DFT results

Ti on Hf's site next to interstitial N in monoclinic HfO2 [P21/c] (charge +1) was studied in DFT-r2SCAN, where its q<sub>Bader</sub>(Hf) for one atom 3.6 Å from the defect center equals 2.66 e, its q<sub>Bader</sub>(O) for one atom 3.7 Å from the defect center equals -1.35 e and its q<sub>Bader</sub>(O) for one atom 5.4 Å from the defect center equals -1.34 e.